Computed values

## shorted MIM capacitor with a wurtzite Al0.67Sc0.33N(0001) dielectric and Ir(111) electrodes, MFM stack with abrupt interfaces, single-domain FE of 8 cation layers, lower-fraction cation in ordered zigzag chains, FCC iridium strained to the FE lattice
TASK on r2SCAN+rVV10 geometries results
remark: the same calculation in HSE06 missed its lab check
electron barrier (interface that the polarization points away from): 2.01 eV
electron barrier (interface that the polarization points toward): 2.47 eV
hole barrier (interface that the polarization points away from): 1.96 eV
hole barrier (interface that the polarization points toward): 1.50 eV

## isolated neutral Fe–Ge diatomic system, lowest unrestricted SCF solution located
scalar-relativistic MP2 results
remark: unlike r2SCAN's
net number of unpaired spins (1.8 Å apart): 6

## a-In–Ga–Zn–O with cation ratio In:Ga:Zn = 1:1:2, O atom (bonded to 1 Ga and 3 Zn at 1.88 to 2.15 Å), quenched structure 4, no defects
DFT-r2SCAN results
remark: such values missed their lab check; a learned potential made the glass
quadrupole coupling C_Q of ¹⁷O: 2.62 MHz
field-gradient asymmetry η: 0.18

## a-In–Ga–Zn–O with cation ratio In:Ga:Zn = 3:1:1, O atom (bonded to 3 In and 1 Zn; 3.23 Å from the defect) at an O vacancy holding two H (charge 0; as two H on metals; the missing O was bonded to 3 In and 1 Ga; nearest metals Ga at 1.8 Å, In at 2.3 Å, In at 2.7 Å, In at 2.7 Å and In at 3.4 Å)
LAK on r2SCAN geometries results
remark: such values missed their lab check; a learned potential made the glass
quadrupole coupling C_Q of ¹⁷O: 2.31 MHz

## carbon dangling bond (three silicon neighbors) with added hydrogen near the interface between Al2O3 and the (0001) face of 4H-SiC, interface 2 (Al2O3 on the carbon face, (000-1), of 4H-SiC), 1.1 Å into the 4H-SiC
DFT-r2SCAN results
remark: one site in one model; a lower structure may be missing; the same calculation in HSE06 missed its lab check
binding energy (positive if bound) relative to interstitial H 4.8 Å into the 4H-SiC (Fermi level at the VBM of 4H-SiC): 2.84 eV
binding energy (positive if bound) relative to interstitial H 4.8 Å into the 4H-SiC (Fermi level at mid-gap of 4H-SiC): 3.77 eV
binding energy (positive if bound) relative to interstitial H 4.8 Å into the 4H-SiC (Fermi level at the CBM of 4H-SiC): 1.28 eV

## bixbyite In2O3 (Ia-3), Fe on In's site, charge +2, spin 3/2, on the In site with 6 O at a mean 2.18 Å, about S6 symmetry, nucleus: In with 6 O at 2.17 to 2.23 Å, 5.07 Å from the atom with the most spin, mean of 6 alike
DFT-HSE06 results
remark: the isotropic part lacks core polarization
isotropic ¹¹⁵In hyperfine coupling a: 1.20 MHz
axial ¹¹⁵In hyperfine coupling b (A∥ = a + 2b): 0.13 MHz

## cubic yttrium(III) oxide, boron substitutional on oxygen (B_{O})
G0W0 from r2SCAN + r2SCAN relaxation energies results
remark: the carriers may be the host's own; a charge may not be stable; the host's gap may be too narrow; not converged with the cell's size; not checked against measurements
transition level above valence band (-1/-2): 5.68 eV

## ClF3 adsorbed on bare cubic TaN(100), distorted, coverage 0.65 per nm², reacted: split into Cl (on Ta) and 3 × F (on Ta), 3 Cl-F bonds opened
vdW-DF2 results
remark: the thin slab distorts; the surface is metastable, as it has a lower form
shortest bond from adsorbate F to surface Ta: 1.93 Å

## cubic W (wolfram) (Im-3m, cubic), (111) equi-biaxial tensile straining with free Poisson relaxation perpendicular to the plane
RPBE results
remark: not checked against measurements; in r2SCAN an instability sets in before the peak
ideal biaxial strength (first peak of the true stress): 47.2 GPa
engineering biaxial strain at the peak stress: 20 %

## atomic F adsorbed on Ru/Si-terminated CsCl-type RuSi(110)
optB88-vdW//rev-vdW-DF2 results
remark: the same calculation in rev-vdW-DF2 missed its lab check
adsorption energy (negative if bound): -4.80 eV
formation energy (against HF(g) and H2(g)): -1.01 eV

## a-InGaZnO4, metal with a share of the trapped electrons at an O vacancy (charge 0)
LAK on r2SCAN geometries results
remark: such values missed their lab check; a learned potential made the glass; some sites may ionize in a larger cell; some sites include a lasting rearrangement of the glass
size of the quadrupole coupling C_Q of ⁶⁷Zn (mean over the 3 sites where it's bonded to 4 O): 12.5 MHz
size of the quadrupole coupling C_Q of ⁷¹Ga (mean over 38 sites where that is Ga): 19.4 MHz
size of the quadrupole coupling C_Q of ⁷¹Ga (lowest of 38 sites where that is Ga): 7.6 MHz
size of the quadrupole coupling C_Q of ⁷¹Ga (highest of 38 sites where that is Ga): 32.5 MHz
scatter (1σ) of the size of the quadrupole coupling C_Q of ⁷¹Ga (over 38 sites where that is Ga): 6.6 MHz
size of the quadrupole coupling C_Q of ⁷¹Ga (mean over the 30 sites where it's bonded to 3 O): 19.1 MHz

## the reaction 1/2 [ScCl3]2(g) + 3 [AlI3]2(g) + 6 H2(g) → Al3Sc(s) + 3 AlClI2(g) + 12 HI(g)
RPBE//rev-vdW-DF2 results
remark: this method missed its lab check, putting depositions too far uphill
electronic reaction energy: 13.17 eV
reaction free energy with each gas at 1 bar (200 °C): 8.64 eV
reaction free energy with each gas at 1 bar (300 °C): 7.80 eV
reaction free energy with each gas at 1 bar (400 °C): 6.98 eV

## reaction AlH(acac)* → AlH* + acac* on Al-terminated RuAl(100), acac: acetylacetonate
r2SCAN+rVV10//rev-vdW-DF2 results
remark: this method puts whole depositions too far uphill
reaction energy (each species adsorbed separately): 1.73 eV

## H at a subsurface interstitial site of Si-terminated TaSi2(10-12), 1.0 × 10¹⁴ H atoms/cm², most stable position down to a depth of 2.15 Å
rev-vdW-DF2 results
vibrational frequency of H in the fixed host (lowest of three modes): 641 cm⁻¹
vibrational frequency of H in the fixed host (middle of three modes): 1042 cm⁻¹
vibrational frequency of H in the fixed host (highest of three modes): 1293 cm⁻¹

## single Cu_Si defect in the first atomic layer of Co/Si-terminated CoSi2(110)
rev-vdW-DF2 results
remark: this method missed its lab check on pure metals
substitution energy (Cu taken from solid Cu, Si returned to solid Si): 0.90 eV
segregation energy (from the like site 3.8 Å deep, negative if this site is favored): -0.48 eV

## isolated neutral V–Fe diatomic system, lowest electronic state found, classical scattering, repulsive part of the potential, vs. center-of-mass energy
scalar-relativistic PBE0 results
remark: not checked against measurements
momentum-transfer cross section (at 100 eV): 2.78 Å²
momentum-transfer cross section (at 300 eV): 1.76 Å²
momentum-transfer cross section (at 1000 eV): 0.989 Å²
momentum-transfer cross section (at 3000 eV): 0.509 Å²